At the LAK + Landauer transport level, Mo solute at the Σ = 27 (115)[11̄0] symmetrical tilt boundary in face-centred cubic Cu (Cu-site substitution, solute areal density 3.01 nm⁻²) (remark: the same calculation in r2SCAN missed its lab check on pure metals' clean boundaries; may depend on the cell's size; may not be converged) shows a solute-induced increase in specific grain boundary resistance of 0.389 fΩ m², a RA product of 0.513 fΩ m², a mean electron reflectivity of 36.6 % and an area-normalised Landauer conductance, G/A of 0.7141 ×10¹⁵ S/m².

At the level of a mean-field microkinetic model on optB88-vdW//rev-vdW-DF2 (worse than guessing on published processes), thermal atomic layer deposition of Ir on Ir(111) from IrCl₃ and Zn(C₂H₅)₂, with IrCl₃ dosed first (doses: 10 Pa for 2 s then 100 Pa for 10 s, with 5 s purges) (remark: this model missed its lab check; self-limited growth, with solid C favoured) shows a net GPC (Ir, 100 °C) of 0.28 atoms/nm².

According to HSE06 on r²SCAN geometries, an In atom (bonded to 6 O at 2.06 to 2.41 Å) (the lower in coupling of 2 such) in amorphous 3:2:1 indium-gallium-zinc oxide (quenched structure 4, no defects) (remark: such values missed their lab check, which had only other elements; a learned potential made the glass) has a ¹¹⁵In NMR quadrupolar coupling parameter C_Q of -318 MHz.

At the rev-vdW-DF2 level, atomic Cl adsorbed on Si-terminated CoSi2(111) precovered with 6.3 I per nm² (1.12 nm² cell) (remark: the layer has a lower arrangement that the search missed) shows a minimum bond length from adsorbed-species chlorine to surface silicon of 2.16 Å and a minimum bond length from adsorbed-species chlorine to surface cobalt of 2.40 Å.

At the r²SCAN+rVV10 level, Cl-substituted hexagonal La₂O₃(0001), initially bare, with 1.7 O per nm² each swapped for 2 Cl (surface unit cell of 1.20 nm²) shows a highest occupied state of the slab's upper half relative to the vacuum level of -6.73 eV and an E_LUMO − E_vac for the upper half of the slab of -2.73 eV.

At the HSE06 level, vanadium on Ti's site in free-standing monolayer TiS3 (remark: a hybrid suits the metal reservoir poorly; not checked against measurements) shows a formation energy when neutral (from bcc V and hcp Ti) of 1.15 eV.

At the transition-state theory on PBEsol with r²SCAN+rVV10's prefactor level, a single Cr adatom at an A step (with a square microfacet) of Au(111) (remark: the same calculation in r2SCAN+rVV10 missed its lab check on barriers) shows a Γ_hop per path on the terrace at 25 °C of 4.6e+10 s⁻¹.

At the r²SCAN+rVV10//rev-vdW-DF2 level, dissociation of adsorbed PF₃ into PF₂* and F* on Si-terminated Mo₅Si₃(110) (remark: the same calculation in rev-vdW-DF2 missed its lab check) shows an activation energy from the adsorbed reactant of 0.93 eV and a transition-state energy relative to the gas-phase reactant of -0.57 eV.